vdW-DF-cx gives a two-dimensional (2D) nanosheet of CdI4Pb in C2/m (2 ML) a conduction band minimum below the vacuum level of 3.9 eV.